First-principles data

formula	system	functional	remark	QTAIM charge of the V atom with the defect in the +1 charge state [e]	QTAIM charge of the V atom with the defect in the 0 charge state [e]	QTAIM charge of the V atom with the defect in the -1 charge state [e]	QTAIM charge of the V atom with the defect in the -2 charge state [e]	QTAIM charge of the V atom with the defect in the -3 charge state [e]	QTAIM charge of the V atom with the defect in the -4 charge state [e]
tetragonal hafnium oxide	vanadium substituting for Hf	r²SCAN	this charge state isn't settled	2.33	2.17	1.94	1.53	1.53	0.94